α-gallium oxide, Fe_Ga, charge q = 0, 2S = 5, n_def = 1×10²⁰ cm⁻³, T = 300 K, BTE-RTA
functional: PBEsol (partly with r2SCAN force constants) + T-matrix and Boltzmann transport
remark: the same calculation in r2SCAN missed its lab check; leaves out scattering by the defect's spin or reorientation
phonon frequency at 50% cumulative lattice thermal conductivity: 2.5 THz
phonon mean free path (MFP) at which cumulative κ reaches 50% of the total: 66 nm

3C-silicon carbide, Ge_C, charge state 0, defect concentration 1×10²⁰ cm⁻³, T = 300 K, within the RTA
functional: PBEsol (partly with r2SCAN force constants) + T-matrix and Boltzmann transport
remark: the same calculation in r2SCAN missed its lab check; may not be converged in the phonon mesh
phonon frequency at 50% cumulative lattice thermal conductivity: 2.5 THz
phonon mean free path (MFP) at which cumulative κ reaches 50% of the total: 1200 nm

zinc-blende boron arsenide, Cr_i, charge state 0, defect concentration 1×10²⁰ cm⁻³, T = 300 K, within the RTA
functional: r2SCAN + T-matrix and Boltzmann transport
remark: this method missed its lab check
phonon frequency at 50% cumulative lattice thermal conductivity: 1.8 THz
phonon mean free path (MFP) at which cumulative κ reaches 50% of the total: 1100 nm

sapphire (alumina), Si_Al, BTE-RTA, T = 300 K, q = -1, n_def = 1e20 cm⁻³, carrier-phonon scattering not included
functional: r2SCAN + T-matrix and Boltzmann transport
remark: this method missed its lab check on dopants that give free carriers; the defect's scattering is probably a little low
phonon frequency at 50% cumulative lattice thermal conductivity: 3.9 THz
phonon mean free path (MFP) at which cumulative κ reaches 50% of the total: 52 nm

2H-aluminum nitride, Na_Al, BTE-RTA, T = 300 K, q = -2, n_def = 1e20 cm⁻³, carrier-phonon scattering not included
functional: PBEsol (partly with r2SCAN force constants) + T-matrix and Boltzmann transport
remark: the same calculation in r2SCAN missed its lab check on dopants that give free carriers; the defect's scattering is probably a little low
phonon frequency at 50% cumulative lattice thermal conductivity: 3.4 THz
phonon mean free path (MFP) at which cumulative κ reaches 50% of the total: 480 nm

α-germanium, Al_Ge, BTE-RTA, T = 300 K, q = -1, n_def = 1e20 cm⁻³, carrier-phonon scattering not included
functional: HSE06 (partly with r2SCAN force constants) + T-matrix and Boltzmann transport
remark: the same calculation in r2SCAN missed its lab check on dopants that give free carriers
phonon frequency at 50% cumulative lattice thermal conductivity: 1.3 THz
phonon mean free path (MFP) at which cumulative κ reaches 50% of the total: 530 nm

wurtzite BeO (P63mc), P on Be's site, charge +3, no free-carrier scattering, 1e20 defects/cm³, 300 K, relaxation-time approximation
functional: PBEsol (partly with r2SCAN force constants) + T-matrix and Boltzmann transport
remark: the same calculation in r2SCAN missed its lab check on dopants that give free carriers; the defect's scattering is probably a little low; from a small supercell, whose images affect the defect strongly; the force constants are rough
phonon frequency at 50% cumulative lattice thermal conductivity: 5.4 THz
phonon mean free path (MFP) at which cumulative κ reaches 50% of the total: 120 nm

zinc-blende GeSi (F-43m), interstitial Fe, ordered model, neutral, 2 unpaired electrons, 1e20 defects/cm³, 300 K, relaxation-time approximation
functional: HSE06 (partly with r2SCAN force constants) + T-matrix and Boltzmann transport
remark: the same calculation in r2SCAN missed its lab check; leaves out scattering by the defect's spin or reorientation; from a small supercell, whose images affect the defect strongly; the real, disordered material conducts heat much less well
phonon frequency at 50% cumulative lattice thermal conductivity: 1.7 THz
phonon mean free path (MFP) at which cumulative κ reaches 50% of the total: 830 nm

MgO (Fm-3m), Er on Mg's site, charge +1, no free-carrier scattering, 1e20 defects/cm³, 300 K, relaxation-time approximation
functional: r2SCAN + T-matrix and Boltzmann transport
remark: this method missed its lab check on dopants that give free carriers; the defect's scattering is probably a little low
phonon frequency at 50% cumulative lattice thermal conductivity: 6.8 THz
phonon mean free path (MFP) at which cumulative κ reaches 50% of the total: 21 nm

BN (F-43m), interstitial H, charge -1, no free-carrier scattering, 1e20 defects/cm³, 300 K, relaxation-time approximation
functional: HSE06 (partly with r2SCAN force constants) + T-matrix and Boltzmann transport
remark: the same calculation in r2SCAN missed its lab check on dopants that give free carriers; the defect's scattering is probably a little low
phonon frequency at 50% cumulative lattice thermal conductivity: 6.5 THz
phonon mean free path (MFP) at which cumulative κ reaches 50% of the total: 600 nm

c-silicon, Te_Si, charge state +1, 1 unpaired electron, free-carrier scattering neglected, defect concentration 1 × 10²⁰ cm⁻³, T = 300 K, RTA
functional: PBEsol (partly with r2SCAN force constants) + T-matrix and Boltzmann transport
remark: the same calculation in r2SCAN missed its lab check on dopants that give free carriers; leaves out scattering by the defect's spin or reorientation; from a small supercell, whose images affect the defect strongly; sensitive to a small gap between the defect's levels
phonon frequency at 50% cumulative lattice thermal conductivity: 1.4 THz
phonon mean free path (MFP) at which cumulative κ reaches 50% of the total: 790 nm

zinc telluride (ZnTe) (F-43m), calculated under the RTA at a temperature of 300 K
functional: PBEsol (partly with r2SCAN force constants) + Boltzmann transport (3- and 4-phonon and isotope scattering)
phonon frequency at 10% cumulative lattice thermal conductivity: 0.55 THz
phonon frequency at 50% cumulative lattice thermal conductivity: 0.90 THz
phonon frequency at 90% cumulative lattice thermal conductivity: 2.1 THz

zinc-blende boron phosphide (F-43m), Co_B, charge state +1, 1 unpaired electron, free-carrier scattering neglected, defect concentration 1 × 10²⁰ cm⁻³, T = 300 K, RTA
functional: r2SCAN + T-matrix and Boltzmann transport
remark: this method missed its lab check on dopants that give free carriers; leaves out scattering by the defect's spin or reorientation; rough, as its spin state depends on the k-points
phonon frequency at 50% cumulative lattice thermal conductivity: 7.0 THz
phonon mean free path (MFP) at which cumulative κ reaches 50% of the total: 50 nm

zinc-blende gallium arsenide (F-43m), Mg_Ga, BTE-RTA, T = 300 K, q = -1, n_def = 1e20 cm⁻³, carrier-phonon scattering not included
functional: HSE06 (partly with r2SCAN force constants) + T-matrix and Boltzmann transport
remark: the same calculation in r2SCAN missed its lab check on dopants that give free carriers; the defect's scattering is probably a little low
phonon frequency at 50% cumulative lattice thermal conductivity: 1.6 THz
phonon mean free path (MFP) at which cumulative κ reaches 50% of the total: 200 nm

wurtzite gallium nitride, Sb_Ga, charge state 0, defect concentration 1×10²⁰ cm⁻³, T = 300 K, within the RTA
functional: r2SCAN + T-matrix and Boltzmann transport
remark: this method missed its lab check
phonon frequency at 50% cumulative lattice thermal conductivity: 1.9 THz
phonon mean free path (MFP) at which cumulative κ reaches 50% of the total: 400 nm

zinc-blende InP (F-43m), O on P's site, neutral, 1 unpaired electron, 1e20 defects/cm³, 300 K, relaxation-time approximation
functional: r2SCAN + T-matrix and Boltzmann transport
remark: this method missed its lab check; leaves out scattering by the defect's spin or reorientation
phonon frequency at 50% cumulative lattice thermal conductivity: 1.4 THz
phonon mean free path (MFP) at which cumulative κ reaches 50% of the total: 490 nm